Calculated properties

GeSi13 in R3m
functional: LDA
calculated largest energy gap near the Fermi level: 0.478 eV
calculated HOMO-LUMO gap: 0.478 eV

CrPdAu2 in P4/mmm
functional: PBEsol
net spin moment: 1.03 μB/atom

intermetallic ThPdPb in F-43m, Pt incorporated on the Pd sublattice (Pt_Pd), 1 in 8
functional: B3PW91
calculated largest energy gap near the Fermi level: 0.872 eV
calculated HOMO-LUMO gap: 0.872 eV

Hf1 S1 Se9 Sn4 in Cm
functional: rev-vdW-DF2
remark: doubtful: the gap is so narrow that the bands may be inverted
electron effective mass: 0.59 m_e

AgCdInSe3 (silver cadmium indium selenide) in Cm
functional: MACE-MPA-0+D3(BJ) (machine-learned potential)
remark: without LO-TO splitting
highest phonon wavenumber at q = 0 (without LO–TO splitting): 210 cm⁻¹

PdSnS in Pca21, neutral Sn interstitial, 24-atom cell
functional: HSE06
calculated HOMO-LUMO gap: 0.000 eV

Y6NiI10 (yttrium nickel iodide) in P-1
functional: HSE06
calculated largest energy gap near the Fermi level: 2.139 eV
calculated HOMO-LUMO gap: 0.994 eV

WTi3C4 in I4/mmm, Re substituting for W, 1 in 4
functional: LDA
remark: doubtful: it includes the strain energy of another functional's geometry
energy of substitution: 0.95 eV